CsCdAuS2 [Cmme] was studied in r2SCANh, where its E_form equals -0.91 eV atom⁻¹.